Computed values

At the r²SCAN level, Bi<sub>4</sub>ScZr<sub>3</sub>Cd<sub>4</sub> (I-42m, no. 121) shows a V/N of 25.5 Å^3/atom.

At the r²SCAN+D3(BJ)-ATM level, a substitutional lithium dopant in body-centered cubic V (site fraction 1/32) shows an energy of substitution of 1.80 eV.

According to HSE06, K<sub>2</sub>RbFrBrCl<sub>3</sub> (Pm, no. 6) has a V/N of 38.0 Å^3/atom.

At the HSE06 level, a neutral vacant arsenic site (4-fold site) in Pd<sub>4</sub>Sr<sub>2</sub>PAs<sub>3</sub> (P-4m2, no. 115) (40-site supercell) shows an electronic density of states near the Fermi level (within about 0.4 eV) of 0.410 states/eV per atom.

At the sX-LDA level, VBa<sub>2</sub>O<sub>4</sub> (I4/mmm, no. 139) shows a largest single-site spin moment (m<sub>max</sub>) of 1.103 μ_B.

At the r²SCAN level, the (101) surface of La4PdNi (P4/mcc) (4.7 Å film) (remark: doubtful: it includes the strain energy of another functional's geometry) shows an E<sub>surf</sub> of 0.74 J/m².

At the r²SCAN level, a neutral vacant lead site (next to 4 Se and 2 Te) in Pb<sub>2</sub>Mg<sub>2</sub>Se<sub>3</sub>Te (P1, no. 1) (32-site supercell) shows a computed widest gap in the density of states around E<sub>F</sub> of 1.648 eV and a computed energy gap between occupied and unoccupied states of 0.000 eV.

According to PBEsol, PbHg<sub>2</sub>Cu<sub>4</sub>GeS<sub>6</sub>Se<sub>2</sub> (Cm, no. 8) has a formation energy of -0.25 eV atom⁻¹.